First-principles data

1. Sc₅AlN₆ (#157): AM05 calculated minimum direct band gap 0.669 eV
2. Al2SeS (P-6m2), +1.6% biaxial strain in the (0001) plane: PBE+D3(BJ) calculated minimum direct band gap 2.057 eV